F on O's site next to Li on Ga's site in β-Ga2O3 (space group C2/m) (charge 0, spin 1/2, on the Ga site with 4 O at a mean 1.84 Å and the O site with 3 Ga at a mean 1.91 Å, about C1 symmetry, nucleus: O with 2 Ga at 1.89 to 2.02 Å and 1 Li at 1.95 Å, with the most spin) was studied in HSE06 hybrid DFT, where its p-projected spin magnetization within the atom's PAW sphere equals 0.678 electrons.
interstitial H near the interface of amorphous Al2O3 on monolayer MoS2 (0.4 Å into the monolayer MoS2 from interface 2, bonded to 1 S at charge +1, bonded to 1 S at charge -1) was studied in r2SCAN+rVV10 (remark: one site in one model; the same calculation in HSE06 missed its lab check), where its trap energy above the valence band of 1L MoS₂, +1/0 transition equals 1.34 eV and its trap energy above the valence band of 1L MoS₂, 0/-1 transition equals 1.53 eV.
Within DFT-LDA, the anatase polymorph of TiO₂ with 1 Y and 1 V incorporated substitutionally at Ti sites for every 16 formula units (most stable configuration found, fully relaxed cell, P1 symmetry, ideal anatase axes with a ≤ b) (remark: not checked against measurements; includes local shifts around the defects) is found to have an avg. Ti polar shift ∥ a of 0.008 Å, a mean polar displacement Δ_Ti along b of 0.004 Å and a mean polar off-centring of titanium along the c axis of 0.035 Å.
Mg adatom on free-standing O-doped 1H-MoTe₂ monolayer (one upper-face Te replaced by O) was studied in HSE06+rVV10 on r2SCAN+rVV10 geometries (remark: not checked against measurements), where its energy barrier for penetration through the sheet from above, measured from the landing site equals 2.47 eV and its bottom-to-top penetration barrier (Eb) from the as-landed adsorbed state equals 1.50 eV.
Within LAK on r2SCAN geometries, an O atom (bonded to 3 Ga; 3.38 Å from the defect) at interstitial H (charge -1; as a hydroxyl; nearest metals Ga at 2.4 Å, In at 2.7 Å, In at 2.8 Å, Ga at 2.8 Å and In at 3.0 Å) in a-In-Ga-O (cation ratio In:Ga = 2:1) (remark: such values missed their lab check; a learned potential made the glass; it may ionize in a larger cell; metals trap two of the electrons, and in HSE06 such forms are almost never as stable as charge +1) is found to have an electric quadrupole coupling constant C_Q of the O-17 nucleus of 5.05 MHz.
Ni(CH2CHCH2)Cp adsorbed on Si-terminated NiSi2(111) precovered with 2.6 N(CH3)2 per nm² (1.15 nm² cell) was studied in rev-vdW-DF2 (remark: this method missed its lab check on clean surfaces), where its E_f vs. gas-phase Ni(CH2CHCH2)Cp equals -1.27 eV and its weakening of adsorption relative to the clean surface (positive if weaker) equals 0.45 eV.
B on the Al site paired with a native N interstitial (B_{Al}–Nᵢ) in aluminium nitride (charge 0, spin 1/2, about Cs symmetry, nucleus: B with 4 N at 1.51 to 1.64 Å, part of the defect, 1.51 Å from the atom with the most spin) was studied in r2SCAN on HSE06 geometries, where its ¹¹B quadrupolar coupling constant CQ equals -0.51 MHz and its N↑ − N↓ in the atom's Voronoi cell equals -0.005 electrons.
An O vacancy holding one H (charge 0; as H on metal; the missing O was bonded to 1 In, 1 Ga and 1 Zn; nearest metals In at 2.1 Å, Zn at 2.1 Å, Ga at 3.0 Å, Ga at 3.5 Å and Zn at 3.7 Å) in low-density amorphous structure of InGaZnO₄ at 4.75 grams per cubic centimetre was studied in LAK on r2SCAN geometries (remark: not checked against measurements; a learned potential made the glass; this form is never the stable one in HSE06), where its RMS field spread σB of the whole In, Ga and H EPR hyperfine pattern about its center of gravity equals 736.0 mT, its standard deviation of the full EPR spectrum due to In, Ga and H hyperfine splittings excluding the largest-contributing nucleus equals 6.5 mT and its PR_spin (fraction of cell, ≈170 atoms) equals 0.018.
Within r2SCAN+rVV10, the band of the O-H stretch of OH bonded to Ga and Hf (one mode per cell) at the reacting site after the step Hf-O-H* + GaMe3 → Hf-O-GaMe2* + CH4 (earlier: HfCl4 binds at O-H and loses Cl as HCl, then H2O replaces the grafted group's Cl with OH, releasing HCl (three times)) on α-cristobalite SiO₂(101) slab bearing 4.9 single silanols (≡Si-OH) per square nanometer of surface (cell area 1.6 nm²) (remark: the product may have lower forms) is found to have an average bond length for the stretching mode of 0.958 Å and an interatomic force constant along the bond axis, from the Cartesian Hessian of 51.3 eV/Å².
Within r2SCAN on HSE06 geometries, Au on the In site (Au_{In}) in indium monophosphide (charge +1, spin 3/2, about Td symmetry, nucleus: P with 1 Au at 2.45 Å and 3 In at 2.58 Å, 2.45 Å from the atom with the most spin, mean of 4 alike) (remark: the ground state is unsure) is found to have a N↑ − N↓ in the atom's Voronoi cell of 0.315 electrons.
W(CH₃)₃Br₂ + Al(CH₃)₃ → W(CH₃)₄Br + Al(CH₃)₂Br (gas-phase ligand exchange) was studied in ωB97X-D3(BJ), where its entropy of reaction at 298 K and 1 bar equals 2.7 J/(mol K) and its ZPE correction to ΔH_rxn equals 5.7 kJ mol⁻¹.
a carbon dangling bond bonded to three Si with B substituted for the carbon atom, near the interface of Al₂O₃ on 4H-SiC(0001) (1.1 Å deep in 4H-SiC, interface 2, C-face (0001̄) 4H-SiC/Al₂O₃) was studied in HSE06 hybrid DFT (remark: one site in one model; not checked against measurements), where its passivation reaction energy (negative if exothermic) exchanging atoms with α-rhombohedral B and graphite (Fermi level at mid-gap of 4H-SiC) equals 1.33 eV.
The etch step (*Si)GeH3 + H(g) → *Si• + GeH4(g) (H• breaking the last Ge-Si back bond, from the Ge side; once the site has reacted with 2 H2) on Si0.5Ge0.5(100)-(2×1), with one H on each dimer atom (at a site with one Ge that starts bonded to H at 1.53, H at 1.53, H at 1.54 and Si at 2.40 Å, whose 2.40 Å bond breaks, 1.22 nm² cell) was studied in rev-vdW-DF2//r2SCAN+rVV10 (remark: not checked against measurements; one random arrangement of the alloy), where its adsorption energy E_ads before reaction (negative = exothermic) equals -0.10 eV.
polar orthorhombic (Pca21) ZrO₂ with Ti on 12.5% of the cation sites (Zr₂₈Ti₄O₆₄ SQS supercell, one configuration, matched to the polar phase's (001) plane at -2% biaxial strain, own lowest-energy orientation) was studied in r2SCAN meta-GGA (remark: not checked against measurements), where its energy relative to the polar orthorhombic Pca2_1 film equals -6.4 meV per formula unit.
Within r2SCAN meta-GGA, a Ga atom (bonded to 4 O; 3.38 Å from the defect) at an O vacancy (charge 0; the missing O was bonded to 2 In and 1 Zn; nearest metals In at 2.0 Å, Zn at 2.3 Å, In at 2.6 Å, Zn at 2.6 Å and In at 3.0 Å) in amorphous In-Ga-Zn oxide (In:Ga:Zn = 2:1:3) (remark: not checked against measurements; a learned potential made the glass; it may ionize in a larger cell; with the core hole its sign may differ) is found to have an initial-state gallium 1s core-electron binding energy minus its mean value in the film without defects of 0.30 eV and a ΔEB(Ga 1s, initial state) with respect to the same site in the defect-free cell of 0.04 eV.
Within RPBE ΔSCF on r2SCAN+rVV10 geometries, a C atom (bonded to H and 2 C, and to Ni of the surface; one of 2 alike) of intact adsorbed pyridine on clean (010)-oriented NiSi surface (Pnma convention, b shorter than a and c) (surface concentration Γ = 0.89 nm⁻²) (remark: not checked against measurements; the thin slab distorts; the surface is metastable, as it has a lower form) is found to have a core-level C 1s binding-energy shift (relative to C bonded to H and 2 C in gaseous pyridine, a mean over 2 such atoms, after adding the adsorbate-free surface's work function) of -1.71 eV.